DFT results

* Li3Nb3TeO12 in P1: DFT-r2SCAN density 4.94 g/cm3, energy above the lowest-energy combination of other phases 10 meV/atom, E_coh 5.60 eV atom⁻¹
* La2Si3O9 in P-1: r2SCAN+rVV10 density 4.04 g/cm3, energy above the lowest-energy combination of other phases 156 meV/atom, E_coh 6.73 eV atom⁻¹
* Sn4Cu3CaO12 in Im-3: r2SCAN+U density 6.62 g/cm3, energy above the lowest-energy combination of other phases 21 meV/atom
* Ti2TcCo in Fm-3m: DFT-r2SCAN density 7.54 g/cm3, energy above the lowest-energy combination of other phases -38 meV/atom, E_coh 5.60 eV atom⁻¹, total density of states (TDOS) at E_F 0.32 per eV per atom
* Cr2FeKO8 in C2/m: r2SCAN+U density 2.99 g/cm3, energy above the lowest-energy combination of other phases -26 meV/atom
* Zr2TcIn in Fm-3m: DFT-r2SCAN density 8.28 g/cm3, energy above the lowest-energy combination of other phases 159 meV/atom, E_coh 5.31 eV atom⁻¹, total density of states (TDOS) at E_F 0.52 per eV per atom
* Ca4Ni3In16 in Pmm2: DFT-r2SCAN density 6.74 g/cm3, energy above the lowest-energy combination of other phases 24 meV/atom, E_coh 3.00 eV atom⁻¹, total density of states (TDOS) at E_F 0.36 per eV per atom
* CuRhBa2 in P6_3/mmc: vdW-DF3-opt2 density 5.41 g/cm3, energy above the lowest-energy combination of other phases -52 meV/atom, total density of states (TDOS) at E_F 0.31 per eV per atom
* Ni4Mn in Cmmm: DFT-r2SCAN density 8.72 g/cm3, energy above the lowest-energy combination of other phases 2 meV/atom, E_coh 4.51 eV atom⁻¹, total density of states (TDOS) at E_F 0.55 per eV per atom
* NiZnAs2O7 in P2_1/c: r2SCAN+U density 4.82 g/cm3, energy above the lowest-energy combination of other phases 21 meV/atom
* In4BaTe7 in Pc: r2SCAN+rVV10 density 5.48 g/cm3, energy above the lowest-energy combination of other phases 39 meV/atom, E_coh 3.22 eV atom⁻¹
* ordered AgGa0.5Al0.5O2 in P-3m1: DFT-r2SCAN density 6.80 g/cm3, energy above the lowest-energy combination of other phases 8 meV/atom, E_coh 4.74 eV atom⁻¹
* BaTe3 in P-42_1m: DFT-r2SCAN density 5.96 g/cm3, energy above the lowest-energy combination of other phases 6 meV/atom, E_coh 3.28 eV atom⁻¹
* WNb2Ba4O12 in R3m: DFT-r2SCAN density 6.78 g/cm3, energy above the lowest-energy combination of other phases -2 meV/atom, E_coh 6.42 eV atom⁻¹
* ordered Ta0.5Nb2.5C2 in C2/m: DFT-r2SCAN density 8.83 g/cm3, energy above the lowest-energy combination of other phases 56 meV/atom, E_coh 7.67 eV atom⁻¹, total density of states (TDOS) at E_F 0.28 per eV per atom
* Cu2Y2Si3 in Cmcm: DFT-r2SCAN density 5.38 g/cm3, energy above the lowest-energy combination of other phases 42 meV/atom, E_coh 4.99 eV atom⁻¹, total density of states (TDOS) at E_F 0.21 per eV per atom
* perovskite HfSrS3: r2SCAN+rVV10 density 5.23 g/cm3, energy above the lowest-energy combination of other phases 12 meV/atom, E_coh 5.68 eV atom⁻¹
* In6Cu6Lu in Immm: DFT-r2SCAN density 9.23 g/cm3, energy above the lowest-energy combination of other phases 24 meV/atom, E_coh 3.40 eV atom⁻¹, total density of states (TDOS) at E_F 0.24 per eV per atom
* VHfF6 in Fm-3m: DFT-r2SCAN density 4.25 g/cm3, energy above the lowest-energy combination of other phases 0 meV/atom, E_coh 5.73 eV atom⁻¹
* Sn2Rb2O3 in R-3m: DFT-r2SCAN density 4.65 g/cm3, energy above the lowest-energy combination of other phases -62 meV/atom, E_coh 3.93 eV atom⁻¹
* GaIrBa2 in R3m: rev-vdW-DF2 density 6.24 g/cm3, energy above the lowest-energy combination of other phases -35 meV/atom, total density of states (TDOS) at E_F 0.84 per eV per atom
* Rh4Mg3B2 in P2/m: DFT-r2SCAN density 7.19 g/cm3, energy above the lowest-energy combination of other phases 23 meV/atom, E_coh 4.93 eV atom⁻¹, total density of states (TDOS) at E_F 0.30 per eV per atom
* Zr4MgC3 in R-3m: DFT-r2SCAN density 5.50 g/cm3, energy above the lowest-energy combination of other phases 16 meV/atom, E_coh 6.71 eV atom⁻¹, total density of states (TDOS) at E_F 0.30 per eV per atom
* SnRh8 in I4/mmm: DFT-r2SCAN density 12.07 g/cm3, energy above the lowest-energy combination of other phases 56 meV/atom, E_coh 5.24 eV atom⁻¹, total density of states (TDOS) at E_F 1.29 per eV per atom